{"formula": "C5H4IN2O2Rh", "sg": "P21/c", "xc": "r²SCAN+rVV10", "first-neighbor distance r(N–H) [Å]": 1.02, "first-neighbor distance r(C–H) [Å]": 1.08, "first-neighbor distance r(C–O) [Å]": 1.15, "first-neighbor distance r(C–N) [Å]": 1.34, "first-neighbor distance r(Rh–C) [Å]": 1.83, "first-neighbor distance r(H–I) [Å]": 2.68}
{"formula": "NiPt", "sg": "Cmcm", "xc": "DFT (r2SCAN)", "minimum Ni–Ni interatomic distance [Å]": 2.47, "first-neighbor distance r(Ni–Pt) [Å]": 2.54}
{"formula": "LiCl2", "sg": "P-1", "xc": "r²SCAN+rVV10", "minimum Cl–Cl interatomic distance [Å]": 2.04, "first-neighbor distance r(Li–Cl) [Å]": 2.39}
{"formula": "Ca2Pt9Al16", "sg": "Immm", "xc": "DFT (r2SCAN)", "first-neighbor distance r(Pt–Al) [Å]": 2.48, "first-neighbor distance r(Ca–Pt) [Å]": 3.29}
{"formula": "Rb3Li2F5", "sg": "I4/mmm", "xc": "DFT (r2SCAN)", "first-neighbor distance r(Li–F) [Å]": 1.87, "first-neighbor distance r(Rb–F) [Å]": 2.77}
{"formula": "WRh5Zn4", "sg": "P4/mmm", "xc": "DFT (r2SCAN)", "first-neighbor distance r(Rh–Zn) [Å]": 2.56, "first-neighbor distance r(W–Rh) [Å]": 2.70}
{"formula": "Mg4RhIrIn2", "sg": "P-6m2", "xc": "DFT (r2SCAN)", "first-neighbor distance r(Ir–In) [Å]": 2.67, "first-neighbor distance r(Rh–In) [Å]": 2.67, "first-neighbor distance r(Mg–Ir) [Å]": 2.71, "first-neighbor distance r(Mg–Rh) [Å]": 2.73}
{"formula": "Nd3O3(PO4)", "sg": "C2/m", "xc": "DFT (r2SCAN)", "first-neighbor distance r(P–O) [Å]": 1.53, "first-neighbor distance r(Nd–O) [Å]": 2.30}
{"formula": "KLiSnAs2", "sg": "C2/m", "xc": "r²SCAN+rVV10", "first-neighbor distance r(Li–As) [Å]": 2.53, "first-neighbor distance r(Sn–As) [Å]": 2.60, "first-neighbor distance r(K–As) [Å]": 3.32}
{"formula": "Pu2BrCl5", "sg": "Pm", "xc": "r²SCAN+U", "first-neighbor distance r(Pu–Cl) [Å]": 2.88, "first-neighbor distance r(Pu–Br) [Å]": 3.03}
{"formula": "RbGdTe2O8", "sg": "C2/c", "xc": "DFT (r2SCAN)", "first-neighbor distance r(Te–O) [Å]": 1.84, "first-neighbor distance r(Gd–O) [Å]": 2.22, "first-neighbor distance r(Rb–O) [Å]": 2.84}
{"formula": "La12MgAl3", "sg": "P4/mmm", "xc": "DFT (r2SCAN)", "first-neighbor distance r(La–Al) [Å]": 3.49, "minimum La–La interatomic distance [Å]": 3.49, "first-neighbor distance r(La–Mg) [Å]": 3.56}
{"formula": "La2PuN4", "sg": "Pbam", "xc": "DFT (r2SCAN)", "first-neighbor distance r(Pu–N) [Å]": 1.97, "first-neighbor distance r(La–N) [Å]": 2.46}
{"formula": "La2MgCu3Zn4", "sg": "P-4m2", "xc": "DFT (r2SCAN)", "first-neighbor distance r(Cu–Zn) [Å]": 2.52, "first-neighbor distance r(Mg–Zn) [Å]": 2.65, "first-neighbor distance r(La–Cu) [Å]": 3.14}
{"formula": "Pd2CuAgAu4", "sg": "P4/mmm", "xc": "DFT (r2SCAN)", "first-neighbor distance r(Cu–Au) [Å]": 2.76, "first-neighbor distance r(Pd–Au) [Å]": 2.76, "first-neighbor distance r(Ag–Au) [Å]": 2.86}
{"formula": "Rb2AgRhCl6", "sg": "Fm-3m", "xc": "r²SCAN+rVV10", "first-neighbor distance r(Rh–Cl) [Å]": 2.36, "first-neighbor distance r(Ag–Cl) [Å]": 2.62, "first-neighbor distance r(Rb–Cl) [Å]": 3.53}
{"formula": "beta-thallium triborate", "xc": "DFT (r2SCAN)", "first-neighbor distance r(B–O) [Å]": 1.35, "first-neighbor distance r(Tl–O) [Å]": 2.67}
{"formula": "ordered Cs0.25Na0.75I", "sg": "Cmmm", "xc": "r²SCAN+rVV10", "first-neighbor distance r(Na–I) [Å]": 3.15, "first-neighbor distance r(Cs–I) [Å]": 3.62}
{"formula": "Y3Ir2Si4", "sg": "C2/m", "xc": "DFT (r2SCAN)", "first-neighbor distance r(Ir–Si) [Å]": 2.37, "first-neighbor distance r(Y–Si) [Å]": 2.86}
{"formula": "FrPt(SO4)2", "sg": "P-1", "xc": "DFT (r2SCAN)", "first-neighbor distance r(S–O) [Å]": 1.44, "first-neighbor distance r(Pt–O) [Å]": 1.96, "first-neighbor distance r(Fr–O) [Å]": 3.23}
{"formula": "NiIr5", "sg": "Cm", "xc": "DFT (r2SCAN)", "minimum Ir–Ir interatomic distance [Å]": 2.64, "first-neighbor distance r(Ni–Ir) [Å]": 2.65}
{"formula": "FeRh6Pt5", "sg": "Immm", "xc": "DFT (r2SCAN)", "first-neighbor distance r(Rh–Pt) [Å]": 2.65, "first-neighbor distance r(Fe–Rh) [Å]": 2.67, "minimum Pt–Pt interatomic distance [Å]": 2.70}
{"formula": "TlAgV2O6", "sg": "C2/c", "xc": "DFT (r2SCAN)", "first-neighbor distance r(V–O) [Å]": 1.64, "first-neighbor distance r(Ag–O) [Å]": 2.41, "first-neighbor distance r(Tl–O) [Å]": 2.67}
{"formula": "Y3TiPt12", "sg": "P4/mmm", "xc": "DFT (r2SCAN)", "minimum Pt–Pt interatomic distance [Å]": 2.74, "first-neighbor distance r(Ti–Pt) [Å]": 2.74, "first-neighbor distance r(Y–Pt) [Å]": 2.87}